a Pca2_1 Hf$_{0.5}$Zr$_{0.5}$O$_{2}$ (111) slab in vacuum (5 cation layers) (polar axis c, Hf and Zr in alternate planes, with 1 × (O replaced by N on the positive face and H⁺ added on the negative face) per 45 Å² cell) was studied in PBEsol on r2SCAN+rVV10 geometries (remark: not checked against measurements), where its γ$_{surf}$ (mean of both faces, relative to the crystal and free NH3 and H2O at 0 K) equals 1.5 J/m^2, its total energy referenced to the monoclinic (P21/c) bulk crystal and isolated NH$_{3}$ and H$_{2}$O at T = 0 K equals 470.9 meV per cation, its energy of the parent bulk crystal relative to the bulk monoclinic (P21/c) phase equals 55.2 meV per cation and its energy change relative to the clean slab per surface charge pair added, with NH$_{3}$ uptake and H$_{2}$O release (negative if favourable) equals 0.664 eV.
a Pca2_1 ZrO$_{2}$ (100) slab in vacuum (6 cation layers) (polar axis c, 1×2 cell, bare) was studied in LDA on r2SCAN+rVV10 geometries (remark: not checked against measurements), where its γ$_{surf}$ (mean of both faces) equals 1.7 J/m^2, its E − E(bulk monoclinic P21/c) equals 505.3 meV per cation, its energy of the parent bulk crystal relative to the bulk monoclinic (P21/c) phase equals 40.1 meV per cation and its absolute electrostatic potential energy difference between the vacuum regions on either side of the slab equals 0.00 eV.
Within r2SCAN+rVV10, a free-standing (111) slab of nonpolar orthorhombic (Pbcn) HfO$_{2}$ with 5 cation layers (indexed on a 4.9 × 5.7 × 5.2 Å cell, bare) (remark: not checked against measurements) is found to have a γ$_{surf}$ (mean of both faces) of 1.7 J/m^2, an E − E(bulk monoclinic P21/c) of 632.9 meV per cation, an energy of the parent bulk crystal relative to the bulk monoclinic (P21/c) phase of 120.4 meV per cation and an absolute electrostatic potential energy difference between the vacuum regions on either side of the slab of 0.00 eV.
a free-standing α-Al$_{2}$O$_{3}$(0001) slab (corundum, R$\bar{3}$c) with 8 cation layers (indexed on a 4.8 × 4.8 × 13.0 Å cell, with 1 × (O replaced by 2 Cl) on each face per 20 Å² cell) was studied in LDA on r2SCAN+rVV10 geometries (remark: not checked against measurements), where its γ$_{surf}$ (mean of both faces, relative to the crystal and free HCl and H2O at 0 K) equals 1.5 J/m^2, its energy relative to the bulk α (corundum, R-3c) phase and free HCl and H2O at 0 K equals 231.4 meV per cation, its substitution energy per O replaced with 2 Cl, relative to the clean slab, with HCl as reactant and H$_{2}$O as by-product (negative if exothermic) equals -0.619 eV and its absolute electrostatic potential energy difference between the vacuum regions on either side of the slab equals 0.00 eV.